With r2SCAN on r2SCAN+rVV10 geometries, we obtain for the reaction Si-O + HCl → Si-Cl + H-O of one molecule with one Si-O bond in non-crystalline SiOCN with 11 atom % H (represented by Si$_{40}$O$_{40}$N$_{18}$C$_{10}$H$_{14}$) (minimum over the sampled bonds of this type) (remark: barely checked against measurements; the glass is a bond-switching model; probably about 0.2 eV too low, to judge by coupled cluster on molecules) a transition-state energy (relative to the free gas and the empty glass) of 0.65 eV.

Calculations on the reaction Se-Se + HCl → Se-Cl + H-Se of one molecule with one Se-Se bond in amorphous GeSe2 (at one 2.35 Å bond picked as typical, with the attacked Se bonded to 1 Se and 1 Ge, and the leaving Se to 1 Se and 1 Ge at an angle of 96° to the bond, with the molecule beside it, before it reacts) with r2SCAN+rVV10 (remark: a learned potential made the glass) yield a distance from the attacked Se to the leaving Se of 2.34 Å, a distance from the attacked Se to the molecule's Cl of 4.23 Å, a distance from the molecule's Cl to the transferred H of 1.32 Å and a distance from the leaving Se to the transferred H of 7.40 Å.

With rev-vdW-DF2, we obtain for an ordered monolayer of the amine C12H27N (R-NH2 → RNH2*, R = dodecyl) on bare NiAl(110) (3.46 molecules per nm², 2 per cell) (remark: this kind of calculation missed its lab check) a monolayer thickness (from the uncoated surface's top atom to the molecules', not counting H) of 11.1 Å.

Calculations on aqueous HF attack on the Si-H bond of SiH$_{2}$(SiH$_{3}$)-H, a cluster model of silicon, in the presence of H$_{3}$O⁺ (extra explicit H2O: 3, etchant: 1 mol/L, preassociated, pathway: direct, no adduct) with ωB97M-V/SMD//B3LYP-D4 (remark: this method missed its lab check) yield a gas-phase electronic part of the Gibbs energy barrier at 25 °C of 59.1 kJ/mol, a continuum solvation part of the Gibbs energy barrier at 25 °C of -13.3 kJ/mol, a zero-point part of the Gibbs energy barrier at 25 °C of 4.5 kJ/mol, a thermal enthalpy part of the Gibbs energy barrier at 25 °C of -0.2 kJ/mol and an entropic (-TΔS) part of the Gibbs energy barrier at 25 °C of 49.1 kJ/mol.

With r2SCAN, we obtain for a hydroxyl's H at interstitial H (charge +1) in Ga-Zn-O in the amorphous phase (Ga:Zn at. ratio 1:2) (remark: such values missed their lab check, which had only other elements; a learned potential made the glass; most sites include a lasting rearrangement of the glass) a size of the quadrupole coupling C_Q of ²H (mean over the 3 sites where its O is bonded to 2 Zn) of 0.259 MHz and a size of the quadrupole coupling C_Q of ²H (mean over the 9 sites where its O is bonded to 3 Zn) of 0.259 MHz.

With PBEsol ΔSCF on r2SCAN+rVV10 geometries, we obtain for an N atom (bonded to 2 C and Si) of intact adsorbed SiH2(NEt2)2 on clean Cu(111) surface (adsorption density 0.67 nm⁻²) (remark: not checked against measurements) a core-level N 1s binding-energy shift (relative to N bonded to 2 C and Si in gaseous SiH2(NEt2)2, after adding the adsorbate-free surface's work function) of -0.40 eV.

With HSE06 on r2SCAN geometries, we obtain for Be substituting for Ga at the Ga core of a 90° Shockley partial in gallium antimonide (space group #216) (Burgers vector 1/6⟨112⟩, line along ⟨110⟩, glide plane (111), core structure: glide set, with the double-period reconstruction, one defect per 17.3 Å of line) (remark: the same calculation in r2SCAN missed its lab check in Si; includes the potential of a charged line, which depends on the cell; an electronic state is unsure) a binding energy to the dislocation (positive if they attract, Fermi level 0.1 eV above the valence band) of 0.28 eV and a binding energy to the dislocation (positive if they attract, Fermi level 0.68 eV above the valence band) of -0.19 eV.

With PBEsol ΔSCF on r2SCAN+rVV10 geometries, we obtain for a surface O atom (bonded to H and Si; donating an H bond to S; 1.3 Å below the adsorbate-free surface's top heavy atom) beside reacted EtSH (split into C3H8S (with CH3 from the slab, with no bond to the surface) and H (on O)) on α-cristobalite SiO$_{2}$(101) surface with 4.9 OCH$_{3}$ groups per nm² (adsorption density 0.61 nm⁻²) (remark: its lab check passed, but had no case like this; other products may be lower) a core-level O 1s binding energy (from the vacuum level of the adsorbate-free surface, calibrated to one measured line) of 536.51 eV and a core-level O 1s binding-energy shift (relative to the substrate's own line) of -0.35 eV.

With r2SCAN on HSE06 geometries, we obtain for a vacancy–sulfur defect pair (V$_{Zn}$–S$_{O}$) in zinc(II) oxide (charge +1, spin 1/2, about C1 symmetry, nucleus: O with 1 S at 1.63 Å and 2 Zn at 2.09 to 2.14 Å, 1.63 Å from the atom with the most spin) a quadrupole coupling eQVzz/h of ¹⁷O of -10.3 MHz and a net spin on the atom (in its Voronoi cell) of 0.088 electrons.

Calculations on a Zn atom (bonded to 5 O; to 4 O without the defect; 2.14 Å from the defect) at an O vacancy (charge +2; the missing O was bonded to 2 In and 2 Zn; nearest metals Zn at 2.1 Å, Zn at 2.3 Å, In at 2.4 Å, In at 2.4 Å and Zn at 2.8 Å) in In-Zn-O in the amorphous phase (In:Zn at. ratio 1:2) with r2SCAN (remark: not checked against measurements; a learned potential made the glass; includes a lasting rearrangement of the glass; without the cell's charged background, about 0.2 eV higher per unit of positive charge; with the core hole its sign may differ) yield an initial-state Zn 1s binding-energy shift (relative to its element's mean in the defect-free film) of -0.28 eV and an initial-state Zn 1s binding-energy shift (relative to the same atom without the defect) of -0.06 eV.

Calculations on the reaction HfCp2Cl2(g) + SiCl4(g) + 8 H2(g) → HfSi(s) + 5 C2H4(g) + 6 HCl(g) with optB88-vdW//rev-vdW-DF2 (remark: this method missed its lab check, putting depositions too far uphill) yield an electronic reaction energy of 6.70 eV, a reaction free energy with each gas at 1 bar (200 °C) of 5.61 eV, a reaction free energy with each gas at 1 bar (300 °C) of 5.25 eV and a reaction free energy with each gas at 1 bar (400 °C) of 4.92 eV.

Calculations on Zn-Ge co-doped wurtzite AlN with 4.17% Zn and 4.17% Ge on the cation sites (zero stress, single Al$_{44}$Zn$_{2}$Ge$_{2}$N$_{48}$ SQS, homogeneous polarization switching via the nonpolar h-BN-like phase) with r2SCAN+rVV10 (remark: this method missed its lab check; real films switch at far lower fields) yield an intrinsic coercive field from the path's steepest slope (forward) of 33.5 MV/cm and an intrinsic coercive field from the path's steepest slope (backward) of 33.8 MV/cm.

Calculations on a Ga vacancy near the interface of pseudomorphic Al0.5Ga0.5N on GaN(0001) (4.2 Å into the GaN from interface 2, the N face, (000-1), of GaN against Al0.5Ga0.5N, at a site bonded to 4 N) with HSE06 (remark: one site in one model; the defect moves or rebonds away from this site; this method missed its lab check) yield a transition level above valence band of GaN (+4/+3) of 0.17 eV, a transition level below conduction band of GaN (+4/+3) of 3.04 eV, a transition level above valence band of Al0.5Ga0.5N (+4/+3) of 0.44 eV, a transition level below conduction band of Al0.5Ga0.5N (+4/+3) of 3.71 eV, a transition level above valence band of GaN (+3/0) of 0.86 eV and a transition level below conduction band of GaN (+3/0) of 2.35 eV.

With PBEsol on rescaled r2SCAN geometries, we obtain for the B-F pair (interstitial B and F off-centre on a vacant Mo site) in Mo (space group Im-3m) (108-site supercell, 2.26 Å apart, sharing no host neighbours, B beside 5 Mo, F beside 5 Mo) (remark: not checked against measurements; may include binding to the vacancy beside F; the interaction reaches far, so further shells and periodic images may matter) a binding energy (positive if they attract) of 2.013 eV.

With RPBE//rev-vdW-DF2, we obtain for CH$_{3}$CH$_{2}$I* → CH$_{3}$CHI* + H* on Co(0001) (remark: the path may rise further; only an estimate, as no saddle converged; a reactant or product has no intact minimum; further bonds break past the saddle) an activation barrier from the adsorbed reactant of 0.05 eV and an energy of the transition state relative to the gas-phase reactant of -0.10 eV.

Calculations on the reaction Ti(N(CH3)2)2Cl2* → Ti(N(CH3)2)Cl2* + N(CH3)2* on Si-terminated C54-TiSi2(111) precovered with 5.1 I per nm² (1.36 nm² cell) with harmonic transition-state theory on r2SCAN+rVV10//rev-vdW-DF2 (remark: the same calculation in rev-vdW-DF2 missed its lab check on clean surfaces' barriers; the surface itself rearranges; any barrier to entering the layer is left out; only an estimate, as no saddle converged; may be too fast, as any rise to the separated fragments isn't counted) yield a log10 of the reaction probability per collision from the gas (300 °C, if the layer doesn't block it) of -9.1.

Calculations on the ligand transfer F* + Ga(CH3)3 → CH3* + GaF(CH3)2, which hands CH3 to a top Al atom (originally bonded to 6 F) on α-AlF3(01-12) at its sixfold site (1.92 nm² cell) with RPBE//r2SCAN+rVV10 (remark: r2SCAN+rVV10 missed its lab check on barriers; a higher saddle may lie on the way; the barrier may be largely the molecule's release from another site; the saddle may be that of another motion) yield an activation barrier (from the adsorbed state) of 1.29 eV, a transition-state energy (relative to the separated reactants) of 1.08 eV and a reverse barrier (from the adsorbed products) of 1.52 eV.

With RPBE, we obtain for N$_{2}$/Ni(111), clean surface (intact molecule, surface coverage 1.20 nm^-2) (remark: the same calculation in r2SCAN+rVV10 missed its lab check) an adsorption energy (negative if bound) of -0.14 eV.

Calculations on an O atom (bonded to 2 In and 1 Ga; 3.28 Å from the defect) at an O vacancy with one H 2.4 Å away (charge -1; as H on metal; the missing O was bonded to 1 In and 2 Ga; the metals nearest to the vacant site are Ga at 1.3 Å, In at 1.9 Å, Ga at 2.2 Å, Ga at 3.6 Å and In at 3.6 Å) in In-Ga-O in the amorphous phase (In:Ga at. ratio 1:1) with LAK on r2SCAN geometries (remark: such values missed their lab check; a learned potential made the glass; metals trap two of the electrons, and in HSE06 such forms are almost never as stable as charge +1) yield a quadrupole coupling C_Q of ¹⁷O of 3.30 MHz.

Calculations on the gas-phase ion-pair formation e⁻ + In(OH)(Me-amd)2 → In(Me-amd)2⁺ + OH⁻ + e⁻ (Me-amd: N,N'-dimethylacetamidinato) with PBE0-D3(BJ)//ωB97X-D3(BJ) (remark: not checked against measurements) yield a thermochemical threshold energy at 0 K of 7.01 eV.

Calculations on the etch step *Al + *OH + HBr(g) → *Al-Br + H2O(g) (HBr turning OH into H2O) on α-Al$_{2}$O$_{3}$(0001) covered by 5.1 terminal OH and 5.1 bridging OH groups per nm² (1.37 nm² supercell) with rev-vdW-DF2//r2SCAN+rVV10 (remark: not checked against measurements; a barrierless path may exist; a higher saddle may lie on the way; other bonds change too; the saddle covers only a later part of the step) yield an activation barrier (from the start of the path) of 0.08 eV and a transition-state energy (relative to the separated reactants) of -0.82 eV.

With HSE06, we obtain for a zinc–antimony defect pair (Zn$_{Si}$–Sb$_{Si}$) in silicon (overall spin moment 1 μB when the defect charge is 0, 0 μB when it is -1) a mass-weighted displacement ΔQ between the charge states (0/-1) of 1.34 amu^½ Å and a largest displacement of an atom between the charge states (0/-1) of 0.08 Å.

With r2SCAN, we obtain for a copper dialuminide(110) slab (space group #140) (C16 structure, 16.9 Å slab, relaxed in the 1×1 cell, cut between atomic planes 1.35 Å apart, with 1 Al per cell outermost on one side and 2 Al per cell on the other) a work function (on the side cut with 1 Al per cell outermost) of 4.4 eV and a work function (on the side cut with 2 Al per cell outermost) of 4.5 eV.

With r2SCAN on r2SCAN+rVV10 geometries, we obtain for an O atom (in H2O; bonded to 2 H, and to Ga of the surface; donating an H bond to O) of reacted H2O2 (split into H2O (on Ga) and O (on As and Ga)) on clean GaAs(110) slab (adsorption density 0.74 nm⁻²) (remark: other products may be lower) a Bader charge of O (ground state) of -1.32 e, a Bader charge of O (with the core hole, counting its charge) of -0.88 e and an adsorbate's gain of Bader electrons with the core hole (which overstates the charge transfer) of 0.28.